DFT results

Task: estimate the rev-vdW-DF2//r2SCAN+rVV10 result for the removal of one surface atom as SiCl2(g) on Cl-adsorbed Si(100) (θ = 1.7 Cl/nm², clean starting surface: p(2×2), buckled dimers) (1.18 nm² surface cell) (remark: not checked against measurements; an upper bound).
Answer: ΔE_rem (minimum over sites found, any ligands supplied by the surface) 4.73 eV